Calculated properties

Q: What does PBEsol ΔSCF on r2SCAN+rVV10 geometries give for a surface O atom (bonded to 2 Al, and to Si of the adsorbate; accepting an H bond from O; 0.1 Å above the adsorbate-free surface's top heavy atom; one of 2 alike) beside the adsorbed product of the step O-H* + O-Si(OEt)3* → (O)2Si(OEt)2* + EtOH (earlier: Si(OEt)4 binds at O-H and loses OEt as EtOH) on hydroxyl-covered (0001) face of alpha-Al₂O₃ bearing 15.3 bridged OH groups per square nanometre (adsorption density 0.73 nm⁻²) (remark: its lab check passed, but had no case like this; the product may have lower forms)?
A: The O 1s binding energy (referenced to the vacuum level of the adsorbate-free surface, calibrated to one measured line) is 535.32 eV and the O 1s relative binding energy (substrate line set to zero) is 0.98 eV.

Task: estimate the r2SCAN ΔSCF on r2SCAN+rVV10 geometries result for an O atom (bonded to C) of intact adsorbed CO2 on monoclinic HfO₂(001) after amination, with bridge-bonded NH₂ at 3.8 nm⁻² and bridge-bonded OH at 3.8 nm⁻² (adsorption density 0.95 nm⁻²) (remark: its lab check passed, but had no case like this; the surface is metastable, as it has a lower form; at best metastable, as a reacted form is lower).
Answer: O 1s binding energy (referenced to the vacuum level of the adsorbate-free surface, calibrated to one measured line) 535.68 eV, O 1s relative binding energy (substrate line set to zero) 0.97 eV, initial-state contribution to the O 1s core-level shift relative to the substrate peak -0.43 eV and final-state contribution to the O 1s core-level shift relative to the substrate peak 1.40 eV

Q: What does HSE06 ΔSCF on r2SCAN+rVV10 geometries give for an O atom (in a molecule with no bond to the surface; bonded to H and S; donating an H bond to O) of intact adsorbed MeSO3H on low-cristobalite SiO₂ (101) facet carrying trimethylsilyloxy groups at 2.4/nm² and OH at 2.4/nm² (adsorption density 0.61 nm⁻²) (remark: its lab check passed, but had no case like this; one of several forms of this termination)?
A: The O 1s binding energy (referenced to the vacuum level of the adsorbate-free surface, calibrated to one measured line) is 538.51 eV and the O 1s relative binding energy (substrate line set to zero) is 1.28 eV.

Task: estimate the HSE06 ΔSCF on r2SCAN+rVV10 geometries result for an O atom (in C5HF6O2; bonded to C, and to Zn of the surface; one of 2 alike) of reacted hexafluoroacetylacetone (enol) (split into C5HF6O2 (on Zn) and H (on O)) on wurtzite (B4) ZnO with a bare (101̄0) surface (adsorption density 0.75 nm⁻²) (remark: its lab check passed, but had no case like this; other products may be lower).
Answer: O 1s binding energy (referenced to the vacuum level of the adsorbate-free surface, calibrated to one measured line) 537.29 eV and O 1s relative binding energy (substrate line set to zero) 1.92 eV